Simulation summary

bcc Mo symmetric tilt Σ9 (221)/[1-10] GB with Al solute (solute coverage of one atom per 0.89 nm²) was studied in RPBE (remark: the same calculation in r2SCAN missed its lab check), where its segregation energy at the most stable site, relative to a substitutional site in bulk Mo (negative = favorable segregation) equals -0.48 eV.